crystal & space group & case & theory & remark & result & observed \\
\hline
TaNbGe & I4mm & on the lattice of TaNbSn & GGA-PBEsol & - & N(E) within ~0.2 eV of EF 0.536 states/eV per atom; mean Fermi velocity ⟨vF⟩ 4.540 10⁵ m/s; isotropically averaged Drude plasma energy 4.203 eV; Drude ħω_p (ab-plane component) 3.808 eV; ωp ∥ c 4.899 eV; direction-averaged ρλ 14.76 10⁻¹⁶ Ω m² & - \\
Sc4Se3S & Pm-3m & - & PET-OMAD-S (machine-learned potential) & - & K0 93 GPa & - \\
Cu2BeGeTe4 & I-42m, no. 121 & keeping the BeCu2SiTe4 lattice & r²SCAN & - & N(E) within ~0.2 eV of EF 0.099 states/eV per atom & - \\
VTiZr2N4 & P3m1, no. 156 & - & PET-OMat-S (machine-learned potential) & - & E_form -1.47 eV/atom & - \\
PtRu & Pm-3m, no. 221 & keeping the RuAl lattice & GW (G₀W₀@PBEsol) & - & theoretical band gap 0.00 eV & - \\
W2C & R-3m & - & RPA@r2SCAN & - & E_form 0.00 eV/atom & W2C (P-3m1): formation enthalpy -26.4 kJ/mol (298 K) \\
alpha-V2Zn2O7 & - & - & GGA-PBEsol & without LO-TO splitting & ω_max(Γ) 964 cm-1 & - \\
TaAg3S2Te2 & C2, no. 5 & - & r²SCAN & - & K0 46 GPa & - \\
ε-MoO3 & - & +3% equibiaxial strain in (001) & rVV10 & without LO-TO splitting & ω_max(Γ) 986 cm-1 & unstrained MoO3 (α, orthorhombic, Pnma): highest zone-centre phonon 995 cm⁻¹ (powder, Raman-active modes only, Raman scattering) \\
In2B3N5 & I-4m2 & - & r2SCAN+D4 & doubtful & hole effective mass (harmonic mean over directions) 0.512 m₀ & - \\
W2NbC2 & R-3m, no. 166 & - & r²SCAN & - & volume per atom 12.0 A^3/atom & - \\
Ni4PdW & F-43m, no. 216 & - & GGA-PBEsol & - & volume per atom 11.7 A^3/atom & - \\
Cd2Zn2SSeTe2 & Fmm2, no. 42 & - & Stillinger-Weber (force field) & - & volume per atom 27.2 A^3/atom & - \\
PtLaI & P-3m1, no. 164 & +2.25% equibiaxial strain in (0001) & rev-vdW-DF2 & - & elastic strain energy 7.441 meV atom⁻¹; half-trace of the in-plane stress tensor (compression negative) 1.686 GPa & - \\
Zr3AgZn2 & P4/mmm & - & r²SCAN & doubtful: it relaxed to a cell whose proportions differ from the given one's by over 8% & K0 113 GPa & - \\
AlSbO4 & P2/c, no. 13 & keeping the AlVO4 lattice & HSE & - & theoretical lowest direct band-gap energy E_dir 5.425 eV & - \\
RhMgBa2 & R3m, no. 160 & - & MACE-MPA-0 (machine-learned potential) & - & elastic tensor component C44 3.84 GPa; VRH Poisson's ratio 0.330; polycrystalline longitudinal sound velocity 2.062 km/s; transverse acoustic velocity vT in polycrystalline form 1.040 km/s; Debye temperature from elastic constants 101.7 K & - \\
BeCd2O3 & Imm2 & -0.8% biaxial strain in the (001) plane & DD-RSH-CAM & - & theoretical lowest direct band-gap energy E_dir 2.918 eV & - \\
AlTi4Mg3 & P4/mmm, no. 123 & keeping the Mg3Sc4Al lattice & r²SCAN & - & mean nearest-neighbour distance 2.994 Å; average distance from the Ti site to its first coordination shell 3.179 Å & - \\
Zn2CdSe2Te & Cmc21 & - & r²SCAN & without LO-TO splitting & ω_max(Γ) 211 cm-1 & - \\
YInO2 & P6_3/mmc, no. 194 & keeping the InBiO2 lattice & r²SCAN & without LO-TO splitting & ω_max(Γ) 503 cm-1 & - \\
AlIn7N8 & P3m1, no. 156 & - & GGA-PBEsol & - & min. optical phonon freq. at Γ (imag. as negative) 38.02 cm-1 & - \\
YSI & Pmmn, no. 59 & - & SCAN+rVV10 & - & E_form -2.23 eV/atom & - \\
Ca3BaS4 & Cmmm, no. 65 & applied [001]–[100] shear of +1.5% & r²SCAN & - & static relative permittivity 13.0 & - \\